Simulation summary

PBE gives LiPSe2 [Cc] an electron effective mass of 0.39 mₑ.
PBEsol gives HfZrO4 [P-4m2] (+0.8% biaxial strain in the (001) plane) a strain-induced change in total energy of 2.336 meV atom⁻¹ and an average in-plane stress (tensile positive) of 4.622 GPa.